First-principles data

* gas-phase dissociative electron attachment e⁻ + EtCOOH → CH2C(O)OH⁻ + CH3, parent molecule: propionic acid: CCSD(T)//ωB97X-D3(BJ) (remark: not checked against measurements) thermodynamic threshold (T = 0 K) 1.91 eV
* gaseous MnF3⁺, quartet, cation of: manganese trifluoride: ωB97X-D3(BJ) center–ligand internuclear distance R(Mn–F) 1.635 Å, θ_F-Mn-F 120 deg
* amorphous HfO2 between Ti3AlC(001) electrodes, O atom (bonded to 1 Al at 1.87 Å and 2 Hf at 2.10 to 2.11 Å; bonded to the added Al; 2.0 Å into the amorphous HfO2 from the electrode's outer plane) at Al on Ti's site (in the electrode's outer plane) in a stack: PBEsol ΔSCF on r2SCAN geometries (remark: atoms' shifts narrowly missed their lab check; one small model of the interface; the stack's own moments are left out; the shift's zero is unsure by a few tenths of an eV) O 1s core-level shift relative to the mean binding energy 3 to 5.5 Å from the metal in defect-free amorphous HfO₂ -0.02 eV, O 1s ΔBE, initial-state part (ref. mean line 3–5.5 Å from the metal in defect-free a-HfO₂) 0.13 eV, final-state (screening) contribution to the O 1s binding-energy shift with respect to the mean peak position 3–5.5 Å from the metal in amorphous HfO₂ without the defect -0.15 eV
* a single Ru adatom on Cu(100) under 1.5% of biaxial tension: transition-state theory on PBEsol with r2SCAN+rVV10's prefactor (remark: not checked against measurements) single-path hopping rate in the most favourable direction at 25 °C 0.00016 s⁻¹, single-path hopping rate in the most favourable direction at 100 °C 0.32 s⁻¹, single-path hopping rate in the most favourable direction at 250 °C 1800 s⁻¹, single-path hopping rate in the most favourable direction at 400 °C 220000 s⁻¹
* regular Al–O bond near the interface between amorphous InGa₃Zn₂O₈ and amorphous Al₂O₃ on top of it, 0.8 Å into the amorphous Al2O3 from interface 2, total charge 0, reaction: Al-O + H2 → Al-H + H-O: HISS (remark: one path at one site in one model; not checked against measurements) E_a (forward) 0.41 eV, backward barrier 0.22 eV, reaction energy (negative = exothermic) 0.19 eV
* gas-phase dissociative electron attachment e⁻ + Sb(OEt) → Sb + OEt⁻: B2GP-PLYP-D3(BJ)//ωB97X-D3(BJ) (remark: not checked against measurements) thermodynamic threshold (T = 0 K) 0.91 eV
* surface reaction cyclo[C(CHCH)CCHCHCH](ads) → cyclo[C(CHC)CCHCHCH](ads) + H(ads) on Rh(211): optB88-vdW//rev-vdW-DF2 (remark: the same calculation in rev-vdW-DF2 missed its lab check) activation energy (E_a) relative to the adsorbed reactant state 0.67 eV
* amorphous SiO2 with 4.1 OH per nm², reaction O-H* + Ru(EtCp)2 → O-Ru(EtCp)* + EtCpH (Ru(EtCp)2 = bis(ethylcyclopentadienyl)ruthenium) at a full inhibitor layer of butyltrihydroxysilane (bound by Si(nBu)(OH)3 + H* → SiC4H11O2* + H2O; 2.8 per nm²), less one molecule per cell,, 1.45 nm² cell, gas at 10 Pa: transition-state theory on optB88-vdW//r2SCAN+rVV10 (remark: not checked against measurements; an unconfirmed saddle; one patch of a glass that a learned potential made; the separated products may be too high; the slab has a lower form; with estimated vibrations) log10 of the net rate per site in s⁻¹ at 150 °C, ignoring competing reactions -13.2, log10 of the net rate per site in s⁻¹ at 250 °C, ignoring competing reactions -10.3, log10 of the net rate per site in s⁻¹ at 350 °C, ignoring competing reactions -9.1
* adsorbed COOH on Ni(111): RPBE//rev-vdW-DF2 (remark: the same calculation in rev-vdW-DF2 missed its lab check) formation energy relative to H₂O(g), CH₄(g) and H₂(g) 2.29 eV
* amorphous InGaZnO₄ (a-InGaZnO₄), In atom (bonded to 6 O at 2.11 to 2.28 Å), quenched structure 5, no defects: r2SCAN with semicore states (remark: such values missed their lab check, which had only other elements; a learned potential made the glass) ¹¹⁵In quadrupolar coupling constant C_Q -145 MHz
* hydroxylated m-ZrO₂(1̄11), bridging OH coverage 4.5 nm⁻², RuO4 adsorbed, 1.33 nm² surface unit cell: transition-state theory on optB88-vdW//r2SCAN+rVV10 (remark: not checked against measurements; includes a rearrangement of the surface) Arrhenius parameter E_a of molecular desorption at 250 °C 1.13 eV, log10[k_des,mol (s⁻¹)] at 150 °C 3.9, log10[k_des,mol (s⁻¹)] at 250 °C 6.5, log10[k_des,mol (s⁻¹)] at 350 °C 8.2, log10[k_des,mol (s⁻¹)] at 450 °C 9.4
* monoclinic HfO₂ in P2₁/c, N_O–F_O center, charge -1, spin 1/2, on the O site with 4 Hf at a mean 2.20 Å and the O site with 3 Hf at a mean 2.08 Å, about C1 symmetry, nucleus: Hf with 7 O at 2.07 to 2.24 Å, 3.19 Å from the atom with the most spin: PBEsol on HSE06 geometries (remark: hardly checked against measurements for such a metal; the orbital term is left out, and may be large; the isotropic part lacks core polarization) isotropic hyperfine coupling constant of ¹⁷⁷Hf -10.7 MHz, dipolar ¹⁷⁷Hf hyperfine coupling constant T (A∥ = a_iso + 2T) 5.80 MHz
* wurtzite CdSe in P6₃mc, As_Se: r2SCAN+rVV10 (remark: this charge state isn't settled) on-site magnetic moment of As in the 0 charge state, integrated over the PAW sphere 0.22 μB
* adsorbed C₂H₂ on Ir(111): detailed balance with unit sticking on rev-vdW-DF2 (remark: this method missed its lab check on binding energies) log10 of the rate constant for desorption in s⁻¹ at 200 °C -14.7, log10 of the rate constant for desorption in s⁻¹ at 300 °C -9.2, log10 of the rate constant for desorption in s⁻¹ at 400 °C -5.3
* the reaction RuF* → Ru* + F* on Ru(0001) precovered with 5.9 N per nm², 1.02 nm² cell: r2SCAN+rVV10//rev-vdW-DF2 (remark: the same calculation in rev-vdW-DF2 missed its lab check on clean surfaces' barriers; the layer rearranges into a higher form than its reference, and a lower one may exist) activation energy (E_a) relative to the adsorbed reactant state 1.04 eV, activation barrier for the back reaction starting from separately adsorbed products 0.30 eV, ΔE_TS relative to the clean surface (gas-phase reference for both) 0.63 eV
* Ti₃SiC₂ in P6₃/mmc, W_Si: DFT-r2SCAN q_Bader(W) -0.72 e, local magnetic moment on W 0.0 μB, relaxation volume 5.6 Å^3, closest W-Ti contact 2.75 Å, closest W-Si contact 2.82 Å
* Heusler MgNi₂In, r²SCAN geometry: DFT-HSE06 ⟨v_F⟩ 9.24 ×10⁵ m/s
* CH₄ adsorbed on Si-terminated PtSi(011) (axes b < a < c): detailed balance with unit sticking on rev-vdW-DF2 (remark: this method missed its lab check on binding energies) log10 of the rate constant for desorption in s⁻¹ at 200 °C 11.6, log10 of the rate constant for desorption in s⁻¹ at 300 °C 11.6, log10 of the rate constant for desorption in s⁻¹ at 400 °C 11.6
* cubic In₂O₃ (space group Ia-3) in which W replaces 3.12% of the In atoms (9.5×10²⁰ cm⁻³), ordered array of neutral impurities, 6 nearest-neighbor O, pure host's r2SCAN lattice, local symmetry 2, spin-orbit coupling neglected: HSE06 on r2SCAN geometries (remark: not checked against measurements) calculated bandgap of the undoped material 2.587 eV
* Hf₀.₅Zr₀.₅O₂ (polar orthorhombic Pca2₁) doped with Sc on 6.25% of the cation sublattice and charge-balanced by vacancies on 1.56% of O sites, σ = 0, Hf₁₅Zr₁₅Sc₂O₆₃ SQS (one configuration), homogeneous P reversal through P4_2/nmc: r2SCAN+rVV10 (remark: not checked against measurements) polarization switching barrier 47.0 meV per formula unit, E_reversed − E_initial (dopants fixed in place) 6.2 meV per formula unit, ferroelectric polarization P_s along c, half of the total reversal 2P_s 50.1 μC/cm²
* 3C-SiC in F4̄3m, Zn_C, q = +4, Zn relaxed off-site to a vacancy–interstitial-like geometry, no electron–phonon scattering, defect density 1e20 cm⁻³, T = 300 K, relaxation time approximation: HSE06 (partly with r2SCAN force constants) + T-matrix and Boltzmann transport (remark: the same calculation in r2SCAN missed its lab check on dopants that give free carriers; the defect's scattering is probably a little low; may not be converged in the phonon mesh; from a small supercell, whose images affect the defect strongly) frequency up to which the spectral thermal conductivity integrates to 50% of κ_lat 1.9 THz, cutoff phonon mean free path for 50% accumulation of κ_lat 3500 nm
* amorphous oxide with a metal composition of In:Ga:Zn = 1:2:1, O atom (bonded to 2 In and 1 Ga; 3.50 Å from the defect) at interstitial H (charge +1; as a hydroxyl; nearest metals In at 2.7 Å, Ga at 2.9 Å, In at 2.9 Å, Ga at 3.2 Å and Ga at 3.3 Å): DFT-r2SCAN (remark: not checked against measurements; a learned potential made the glass; includes a lasting rearrangement of the glass; without the cell's charged background, about 0.2 eV higher per unit of positive charge; with the core hole its sign may differ) initial-state O 1s core-level binding energy shift relative to the O average in the defect-free film -0.44 eV, O 1s binding energy shift in the initial-state approximation, relative to the same atom without the defect -0.42 eV
* complexation equilibrium [Pd(H₂O)₄]²⁺ + CH₂N₅⁻ ⇌ [Pd(CH₃N₅)(OH)(H₂O)₂]⁺ + H₂O in water, ligand, in any protonation state: 5-aminotetrazolate: r2SCAN-D4/SMD//B3LYP-D4 with 12 explicit outer waters (remark: the same calculation in ωB97M-V/SMD missed its lab check; the method's mean absolute error on like measurements is 1.9 log units; a structure keeps a stray imaginary mode) base-10 logarithm of the binding constant K at 25 °C 10.2
* the gas-phase dissociation AlCl3(NCMe)⁺ → AlCl3⁺ + MeCN, NCMe: acetonitrile: ωB97M-V//ωB97X-D3(BJ) (remark: not checked against measurements) ΔE_diss(0 K) 2.73 eV